{"compound": "interstitial H in amorphous InGaZnO4 (cooled at 270 K/ps)", "system": "mean over samples", "method": "HISS + transition-state theory with r2SCAN prefactors", "remark": "a learned potential made the glass; the activation energy is too high, to judge by measurements", "log10 of the defect diffusivity in cm²/s, charge +1, 100 °C": -20.0, "log10 of the defect diffusivity in cm²/s, charge +1, 200 °C": -16.0, "log10 of the defect diffusivity in cm²/s, charge +1, 300 °C": -13.4, "log10 of the defect diffusivity in cm²/s, charge +1, 400 °C": -11.6}
{"compound": "W/h-BN (one W atom, pristine unsupported monolayer)", "method": "RPBE on r2SCAN+rVV10 geometries", "remark": "not checked against measurements; assumes that the spin changes freely", "penetration barrier through the sheet from the landing site [eV]": 3.78}
{"compound": "bare W(110)", "system": "reaction ZrCp(NMe2)3 → C11H22N3Zr* + H* (by C-H scission; ZrCp(NMe2)3 = (cyclopentadienyl)tris(dimethylamido)zirconium) at a full inhibitor layer of aniline (bound by aniline → C6H6N* + ½ H2; 2.0 per nm²), 1.48 nm² cell, gas at 10 Pa", "method": "transition-state theory on rev-vdW-DF2//r2SCAN+rVV10", "remark": "not checked against measurements; assumes that the H is carried off; its electronic state is in doubt; with estimated vibrations", "log10 of the net turnover frequency in s⁻¹ at 150 °C, neglecting competing reactions": -2.0, "log10 of the net turnover frequency in s⁻¹ at 250 °C, neglecting competing reactions": -3.0, "log10 of the net turnover frequency in s⁻¹ at 350 °C, neglecting competing reactions": -3.6}
{"compound": "4H-SiC (space group P6₃mc) in which As replaces 2.78% of the Si atoms (1.3×10²¹ cm⁻³)", "system": "ordered neutral k-site dopants, 4 C neighbors, undoped-host lattice (r2SCAN), site sym. 3m, w/o SOC", "method": "LAK on r2SCAN geometries", "remark": "the same calculation in HSE06 missed its lab check; another form is close in energy, and other methods may prefer it", "computed doped-minus-undoped band gap difference using the host-like band edges [eV]": -0.053}
{"compound": "a-In–Ga–Zn–O with cation ratio In:Ga:Zn = 3:1:2", "system": "Zn atom (bonded to 4 O at 1.93 to 2.00 Å), pristine, quenched model 5", "method": "r2SCAN", "remark": "such values missed their lab check; a learned potential made the glass", "QCC C_Q for Zn-67 [MHz]": 15.9, "quadrupolar asymmetry parameter η_Q": 0.72}
{"compound": "gas-phase ion-pair formation e⁻ + MoO2(NMe2)2 → MoO(NMe2)2⁺ + O⁻ + e⁻", "method": "r2SCAN-D4//ωB97X-D3(BJ)", "remark": "not checked against measurements", "0 K thermochemical limit for the reaction [eV]": 11.49}
{"compound": "Pd on W's site in free-standing monolayer 2H-WS2", "method": "dielectric-dependent range-separated hybrid r2SCAN", "remark": "such values missed their lab check", "(1+/0) level relative to the valence band maximum [eV]": 0.79, "(1+/0) level's depth below the conduction band minimum [eV]": 2.14, "absolute (+1/0) transition level (vacuum level = 0) [eV]": -5.64, "(0/1-) level relative to the valence band maximum [eV]": 1.92, "(0/1-) level's depth below the conduction band minimum [eV]": 1.01, "absolute (0/-1) transition level (vacuum level = 0) [eV]": -4.51}
{"compound": "hydrogen at a Σ = 17 (410)[001] symmetrical tilt boundary in an fcc copper bicrystal", "system": "solute concentration at the boundary of 1 atom/0.79 nm²", "method": "r2SCAN", "remark": "only its sign was checked against measurements", "Rice-Wang change in work of separation per solute atom, solute left in its as-cleaved position (negative if embrittling) [eV]": -0.40, "solute-induced change in work of separation, without solute migration to a more stable surface site [J m⁻²]": -0.08}